DFT results

## amorphous HfO2 with 6.7 OH/nm², reaction O-H* + GaCl3 → O-GaCl2* + HCl at a full inhibitor layer of (dimethylamino)trimethylsilane (bound by SiMe3(NMe2) + H* → SiC3H9* + C2H7N; 2.5 per nm²), less one molecule per cell,, surface cell area 1.19 nm²
optB88-vdW//r2SCAN+rVV10 results
remark: not checked against measurements; one patch of a glass that a learned potential made
energy of the adsorbed products relative to the separated reactants: -1.62 eV
overall energy change of reaction from isolated reactants to isolated products: -1.25 eV